DFT results

crystal  space group  functional  calculated Eg [eV]
AlTaVO6  No. 102  HSE06  3.11